DFT results

Ba₂ZnBr₂Cl₄ (I4/mmm) by r²SCAN+rVV10 → net moment 0.0 μB/atom
MgBe₂Cl₆ (C2/c) by r²SCAN+rVV10 → static permittivity 6
PtSc₆Cl₁₀ (P1̄) by an independent-particle absorption spectrum (r²SCAN+rVV10, shifted to HSE06's gap) → birefringence at 589 nm 0.644, refractive index at 589 nm 2.67, calculated height of the onset of absorption above the band gap 0.09 eV
HfRh₂Cd (Fm3̄m), wavelength: 633, thickness: 10 by PBEsol, from the optical spectrum → plasma energy of the free electrons 3.31 eV
IrTe₆I₃ (R3̄c) by r²SCAN+D4 → distance from the holes' edge to the other spin's 0.00 eV
Ba₃Mg₂Au₂Te₂ (R3̄m) by r²SCAN+rVV10 → net moment 0.0 μB/atom
Rb₂TiO₃ (Cmcm) by r²SCAN, averaged at 300 K → mean hole mass 23.80 mₑ
Tl₂SiSe₃ (P1̄) by r²SCAN+rVV10 (remark: without LO-TO splitting) → top optical phonon 456 cm-1